First-principles data

PBEsol+U+V predicts that Ba2Co2O5 [C2/c, No. 15] (element: Co) has a mean U by linear response of 7.18 eV, a mean V to the ligands by linear response of 1.75 eV and a d share of the valence-band top by PBEsol+U+V of 14 %.
DFT-PBE predicts that gadolinium aluminate [R-3c, No. 167] has a largest atomic moment of 6.80 μB, a magnetisation of 0.00 T and a lead of parallel spins over the best other order of -4 meV per magnetic atom. In experiments on GdAlO3 (Pnma), the ordered moment is 6.1 μB (for Gd, below 0.83 of the Néel temperature, neutron diffraction).
r2SCAN+rVV10 predicts that BCl4Tl [P-1, No. 2] has a calculated least direct gap of 2.74 eV.
DFT-r2SCAN predicts that NdMnSb2 [P4/nmm] (remark: 4f moments left out; the magnetic order is undecided) has a largest atomic moment of 4.15 μB, a magnetisation of 0.00 T, a size of the spin polarisation at Fermi level of 0.0 % and a lead of parallel spins over the best other order of -3 meV per magnetic atom.